Computed values

We ran DFT (LDA) on HfSnS2Te2 (P3m1, No. 156) (under uniaxial strain of +1% in the [11-20] direction) and found that its density of states within about 0.2 eV of the Fermi level is 0.242 states/eV per atom. We ran DFT (LDA) on columbite-type stannic oxide (remark: doubtful: it includes the strain energy of another functional's geometry) and found that its formation energy is -2.09 eV/atom. In the lab, SnO2 (P42/mnm) shows a formation enthalpy of -1.995 eV/atom (298 K). When Nb3Ir (Pm-3n, No. 223) is calculated with DFT-HSE06, the density of states within about 0.4 eV of the Fermi level is 0.501 states/eV per atom and the highest zone-centre vibration of the computed cell is 333.4 cm⁻¹. When K2Te5 (C2/m) is calculated with DFT-HSE06, the calculated smallest direct gap is 0.997 eV.